Calculated properties

We ran DD-RSH-CAM on Mg2SeTe (R-3m) (-0.5% uniaxial strain along [1-100]) and found that its calculated E_g^dir is 2.102 eV.
When LuScB2O6 (R-3) is calculated with TM, the atomic volume is 10.7 Å³ per atom.
When Zn5SeTe4 (Imm2) is calculated with Stillinger-Weber (force field), the atomic volume is 27.2 Å³ per atom.
We ran MEAM (force field) on Pt3Cu (Cmmm) and found that its atomic volume is 14.4 Å³ per atom.
We ran SCAN on Cd4S2SeTe (R3m) and found that its calculated E_gap is 0.21 eV.
We ran rVV10 on CaMgAsI (R-3m) (using the CaMgSbI cell parameters) (remark: without LO-TO splitting) and found that its highest phonon wavenumber at q = 0 (without LO–TO splitting) is 268 cm^-1.
When Ba2AgAuO4 (C2/m) (+3.38% shear deformation between [100] and [001]) is calculated with DFT-HSE06, the mean nearest-neighbour (NN) spacing is 2.172 Å, the minimum first-shell coordination distance d_min of Ba is 2.671 Å and the longest Ba bond length in the first coordination shell is 2.755 Å.
We ran DFT-HSE06 on DyIrSi3 (I4mm) (+2% uniaxial strain along [100], other dimensions held) and found that its density of states within about 0.2 eV of the Fermi energy is 0.218 states/eV per atom, its spin polarisation of the electronic states near the Fermi level is -1.53 % and its largest local spin magnetic moment μ_spin is 5.027 Bohr magnetons. In experiments on unstrained DyIrSi3 (I4mm), the ordered moment is 8.7 μB (for Dy, average moment, incommensurate modulated structure, 161Dy Mossbauer).
We ran DFT-r2SCAN on ScCuSe2 (P-421m) (remark: without LO-TO splitting) and found that its highest phonon wavenumber at q = 0 (without LO–TO splitting) is 250 cm^-1.
When NbCu (P4/mmm) is calculated with PET-OMat-S (machine-learned potential) (remark: without LO-TO splitting), the highest phonon wavenumber at q = 0 (without LO–TO splitting) is 225 cm^-1.
When SOI2 (P21/m) is calculated with DD-RSH-CAM, the calculated E_gap is 2.39 eV.
We ran PET-MAD-S 1.6+D3(BJ) (machine-learned potential) on In3Ga3P4As2 (P3m1) and found that its atomic volume is 23.4 Å³ per atom.